crystal, case, theory, remark, result
oxygen vacancy with incorporated nitrogen near the interface between amorphous Al2O3 and the amorphous InGaZn4O7 beneath it, "depth in a-InGaZn4O7 = 1.0 Å, relative to interface 1", TASK, one site in one model; a metastable level in HSE06; the glass itself may hold the carrier; a nearby site is lower; a lower state of another sort isn't counted; includes a wider rearrangement of the stack; an unsure charge correction; the same calculation in HSE06 missed its lab check, thermodynamic charge-state transition energy (+5/+4) measured from the valence band top of amorphous InGaZn4O7 0.60 eV
N_O with added H near the a-HfO2/a-InGaZn4O7 interface, "depth in a-InGaZn4O7 = 0.5 Å, relative to interface 1", hybrid DFT (HSE06), one site in one model; the glass itself may hold the carrier; the passivant doesn't stay bonded at the defect; includes a wider rearrangement of the stack; its depth differs with its charge; this method missed its lab check, thermodynamic charge-state transition energy (+3/+2) measured from the valence band top of amorphous InGaZn4O7 1.62 eV; thermodynamic charge-state transition energy (+3/0) measured from the valence band top of amorphous InGaZn4O7 1.66 eV